Computed values

compound; space group; case; functional; remark; result
Lu2Ni2In; No. 127; (100) facet, 10.8 Å film; optB88-vdW; doubtful: it includes the strain energy of another functional's geometry; specific surface energy 1.53 J m⁻²
ZrTi3Co4Ni4Zn4; I222; -; BEEF-vdW; doubtful: it includes the strain energy of another functional's geometry; formation enthalpy -0.32 eV/atom
Hf6ZrN7; No. 12; oxygen substitutional on nitrogen (O_N) (site 3 of 4), 1 in 21; DFT-HSE06; -; substitutional energy -0.86 eV
V2MoAl; Ama2; -; DFT-HSE06; -; density of states within about 0.4 eV of the Fermi energy 0.737 states/eV per atom
TiSiO4; F-43m; Al substituting for Si, 1 in 4; DFT-r2SCAN; -; "total spin magnetic moment of the cell 1 μ_B; largest atomic spin magnetic moment 0.098 μ_B"
Y4Cu2ZnGa; No. 166; tin substitutional on gallium (Sn_Ga), 1 in 4; DFT-PBEsol; -; density of states within about 0.4 eV of the Fermi energy 0.852 states/eV per atom
CmPd3; No. 221; -; v2-sregTM; not the ground state; "density of states within about 0.2 eV of the Fermi energy 0.393 states/eV per atom; ⟨vF⟩ 5.128 10⁵ m/s; spin polarization P close to the Fermi level 3.64 %; largest atomic spin magnetic moment 6.673 μ_B"
ZrTa2Ir2Ga2; R-3m; neutral Ir-on-Ta antisite, 28-atom cell, from the pure elements; vdW-DF-C09; doubtful: it includes the strain energy of another functional's geometry; energy of formation -0.14 eV
C49 titanium disilicide; No. 63; neutral titanium vacancy (V_Ti), 30-atom cell; DFT-HSE06; -; density of states within about 0.4 eV of the Fermi energy 0.215 states/eV per atom
Ba3RuFe2O9; P-3m1; -; DFT-PBEsol; -; "elastic stiffness constant C13 85.46 GPa; elastic stiffness constant C33 300.6 GPa; elastic stiffness constant C44 78.94 GPa; largest atomic spin magnetic moment 2.949 μ_B; Poisson's ratio from the Hill-averaged bulk and shear moduli 0.264; aggregate compressional wave velocity VP 6.280 km s⁻¹"
Y2RhNiAl; No. 44; (100) facet, 4.1 Å film; mBEEF; -; theoretical Eg 0.00 eV
Pt3Te8; No. 148; -; DFT-PBEsol; -; "elastic stiffness constant C33 142.2 GPa; elastic stiffness constant C44 43.46 GPa; Poisson's ratio from the Hill-averaged bulk and shear moduli 0.285; aggregate compressional wave velocity VP 3.517 km s⁻¹; aggregate shear-wave velocity VS 1.929 km s⁻¹; Debye characteristic temperature from elastic data 220.4 K"